Simulation summary

## Zn2SiGeN4 (Pc)
LDA results
mixing enthalpy with respect to Pna21 ZnGeN2 and Pna21 ZnSiN2: 2.023 meV per atom